With LAK, we obtain for substitutional Sb on the Ta site (Sb_Ta) in monoclinic Nb2Ta4N3 (space group C2/m) (dopant: Sb, 25%) a density of states within about 0.4 eV of the Fermi level of 0.293 states/eV per atom.
Calculations on CuAuIn2 (space group Cmmm) with DFT (LDA) yield a density of states within about 0.4 eV of the Fermi level of 0.387 states/eV per atom.
With DFT-PBEsol, we obtain for substitutional In on the Cd site (In_Cd) in trigonal Sn2CdAu (space group P-3m1) (1 out of 9) a density of states within about 0.4 eV of the Fermi level of 0.359 states/eV per atom.
With DFT (LDA), we obtain for monoclinic NiCo3Si2 (space group P21/m) a density of states within about 0.4 eV of the Fermi level of 0.851 states/eV per atom, a shear modulus (Hill average) of 114.1 GPa, a Young's modulus (Hill average) of 298.9 GPa, a Poisson's ratio (Hill average) of 0.309, a longitudinal speed of sound in a polycrystal of 7.198 km/s and a transverse speed of sound in a polycrystal of 3.781 km/s.
With r2SCAN+rVV10, we obtain for a neutral S vacancy defect (Vac_S) (site 1 of 4) in 6R-TaS2 (space group R3m) (24-atom simulation cell) a density of states within about 0.4 eV of the Fermi level of 0.469 states/eV per atom.
Calculations on substitutional W on the Nb site (W_Nb) (next to 6 N) in trigonal Nb2TaCN2 (space group P3m1) (1 out of 8) with DFT-PBEsol yield a density of states within about 0.4 eV of the Fermi level of 0.303 states/eV per atom.
With DFT (r2SCAN), we obtain for substitutional Au on the Pt site (Au_Pt) (site 1 of 2) in monoclinic Pt2TiZrSi4 (space group Pm) (dopant: Au, 12.5%) a density of states within about 0.4 eV of the Fermi level of 0.389 states/eV per atom.
Calculations on famatinite-type Cu3SbSe4 with PBE+D3(BJ) yield a density of states within about 0.4 eV of the Fermi level of 0.452 states/eV per atom.